H adatom overlayer on Mo(111), slab area 1.2 × 10⁻¹⁴ cm² per cell
functional: optB88-vdW//rev-vdW-DF2
ΔE_f per adsorbate at 0.8 nm^-2 vs. H2(g), mean: -0.55 eV
ΔE_f per adsorbate at 2.5 nm^-2 vs. H2(g), mean: -0.57 eV
ΔE_f per adsorbate at 5.8 nm^-2 vs. H2(g), mean: -0.59 eV
ΔE_f per adsorbate at 8.3 nm^-2 vs. H2(g), mean: -0.55 eV
ΔE_f per adsorbate at 11.6 nm^-2 vs. H2(g), mean: -0.51 eV
ΔE_f per adsorbate at 14.1 nm^-2 vs. H2(g), mean: -0.48 eV

CH3O(ads) layer on MoSi2(110) (tetragonal phase, Mo/Si-term.), slab area 1.25 × 10⁻¹⁴ cm² per cell
functional: RPBE//rev-vdW-DF2
remark: not checked against measurements; the surface itself rearranges; may be far too high, as forms that rebuild the surface were set aside
ΔE_f per adsorbate at θ = 12.0 nm⁻² (ref. CH4(g), H2O(g), H2(g)): 2.07 eV

NH adlayer on the N-terminated ε-TaN(10-11) surface, slab area 1.12 × 10⁻¹⁴ cm² per cell
functional: RPBE//rev-vdW-DF2
remark: not checked against measurements; the surface itself rearranges; a forced packing, past saturation; lies above a mixture of thinner and denser layers in rev-vdW-DF2
average formation energy per adsorbed species at 14.3 per square nanometre, relative to NH3 and H2 in the gas phase: 0.84 eV

adsorbed layer of I atoms on Si-terminated C54-TiSi2(111), slab area 1.36 × 10⁻¹⁴ cm² per cell
functional: r²SCAN+rVV10//rev-vdW-DF2
remark: not checked against measurements; the surface itself rearranges
ΔE_f per adsorbate at 6.6 nm^-2 vs. I2(g), mean: -1.26 eV
ΔE_f per adsorbate at 7.3 nm^-2 vs. I2(g), mean: -1.18 eV

surface-bound HCOO on the (10-15) facet of ruthenium, slab area 1.35 × 10⁻¹⁴ cm² per cell
functional: RPBE//rev-vdW-DF2
remark: lies above a mixture of thinner and denser layers in rev-vdW-DF2
ΔE_f per adsorbate at θ = 8.1 nm⁻² (ref. H2O(g), CH4(g), H2(g)): 1.99 eV

an adlayer of atomic C on Al/Ni-terminated NiAl(110), 0.94 nm² cell
functional: RPBE//rev-vdW-DF2
remark: not checked against measurements; the surface itself rearranges; lies above a mixture of thinner and denser layers in rev-vdW-DF2
average formation energy per adsorbed species at 5.3 per square nanometre, relative to CH4 and H2 in the gas phase: 3.03 eV

an adlayer of EtCp on Al/Co-terminated CoAl(110), 0.91 nm² cell
functional: optB88-vdW//rev-vdW-DF2
remark: not checked against measurements; lies above a mixture of thinner and denser layers in rev-vdW-DF2
average formation energy per adsorbed species at 3.3 per square nanometre, relative to CH4 and H2 in the gas phase: 6.08 eV

SiH(ads) layer on NiSi(010) (Ni/Si-term., b < a < c), slab area 1.16 × 10⁻¹⁴ cm² per cell
functional: rev-vdW-DF2
remark: not checked against measurements; lies above a mixture of thinner and denser layers in rev-vdW-DF2
average formation energy per adsorbed species at 3.5 per square nanometre, relative to SiH4 and H2 in the gas phase: -0.92 eV
average formation energy per adsorbed species at 8.7 per square nanometre, relative to SiH4 and H2 in the gas phase: -0.75 eV
average formation energy per adsorbed species at 10.4 per square nanometre, relative to SiH4 and H2 in the gas phase: -0.61 eV